DFT results

derived from DFT (r2SCAN) gives Li6MgV3O3H6F23 in R3 (start: r²SCAN) a r2SCAN mean-field band gap underlying one-shot GW of 4.21 eV. r2SCAN predicts that the Th-Pt-Cd-Pb compound Th4Pt4CdPb in P4/m has a net spin moment of 0.0 μB per atom. r2SCAN gives the (112) surface of LaCo2 in I41/amd an E_surf of 1.1 J/m^2. r2SCAN+U predicts that the cesium bismuth copper fluoride Cs2BiCu3F11 in Cm has a FM stabilisation energy against the most favourable competing order of -24 meV per magnetic atom. r2SCAN+U predicts that the strontium copper chromium fluoride SrCuCrF6 in P212121 (remark: the magnetic order is undecided) has a maximum local magnetic moment of 2.42 μB, a magnetization of 0.29 T and a FM stabilisation energy against the most favourable competing order of 0.0 meV per magnetic atom. r2SCAN predicts that AlAsClCu4Li2 in P4/nmm has a formation enthalpy of -0.7 eV per atom. r2SCANh gives C2Li2MnO8 in P-1 an atomic volume of 10 A^3/atom. r2SCAN gives ordered Sn0.6Ge0.4 in C2 an atomic volume of 30 A^3/atom. r2SCAN+rVV10 gives FeIn2Se6Si in P1 a mass density of 5.01 g/cm^3, an energy relative to competing phases of 51 meV atom⁻¹ and an energy of cohesion of 3.65 eV per atom. r2SCAN+rVV10 predicts that the gallium molybdenum oxide Ga3MoO6 in P-3m1 has a net spin moment of 0.0 μB per atom. r2SCAN predicts that the calcium copper selenide Ca2CuSe3 in P3m1 has a mass density of 4.39 g/cm^3, an energy relative to competing phases of 28 meV atom⁻¹, an energy of cohesion of 4.20 eV per atom and a DOS at the Fermi level of 0.24 per eV per atom. r2SCAN+rVV10 predicts that Ag2TiNbS4 in P21/c has a net spin moment of 0.0 μB per atom.